Compound & Symmetry & Theory & DD-r2SCANH minimum direct gap minus fundamental gap [eV] \\
\hline
(C4H8S2)(Br2) & C2/m & DD-r2SCANH with spin-orbit coupling & 0.06 \\
VLiCs2O4 & Cmc2_1 & DD-r2SCANH with spin-orbit coupling & 0.08 \\
kalistrontite (K2SrS2O8) & - & DD-r2SCANH with spin-orbit coupling & 0.00 \\
SnKP & P6_3mc & DD-r2SCANH with spin-orbit coupling & 0.19 \\
NaMg2PCl2 & P-3m1 & DD-r2SCANH & 0.27 \\
cubic Ba2BiTaO6 & Fm-3m & DD-r2SCANH with spin-orbit coupling & 0.00 \\
NbYO4 & P2/c & DD-r2SCANH with spin-orbit coupling & 0.35 \\
Cu2Ba3Ge7S18 & P1 & DD-r2SCANH with spin-orbit coupling & 0.04 \\